Calculated properties

Within HSE06, Cs₂SrCaCl₆ (Fm3̄m, no. 225) is found to have a min. optical phonon freq. at Γ (imag. as negative) of -37.56 cm-1. HgLaScCd (F-43m) was studied in HSE03, where its calculated bandgap equals 0.00 eV.